Simulation summary

bixbyite In2O3 (Ia-3), Zn on In's site next to a vacancy of In, charge -1, spin 1/2, on the In site with 6 O at a mean 2.18 Å and the In site with 6 O at a mean 2.19 Å, about C1 symmetry | DD-PBE0 on HSE06 geometries | N↑ − N↓ summed over all In atoms 0.00 electrons | N↑ − N↓ summed over all O atoms 1.00 electrons | N↑ − N↓ summed over all Zn atoms 0.00 electrons